Calculated properties

M06-SX predicts that Ag2HgSiOTe2Se (Cm, #8) (remark: doubtful: it includes the strain energy of another functional's geometry) has a formation energy referenced to the Cm phases of Ag2HgSiOTe3 and Ag2HgSiOSe3 of 0.186 meV/atom.
M06-SX predicts that Ag2HgSiOTeSe2 (Cm, #8) (remark: doubtful: it includes the strain energy of another functional's geometry) has a formation energy referenced to the Cm phases of Ag2HgSiOTe3 and Ag2HgSiOSe3 of 5.841 meV/atom.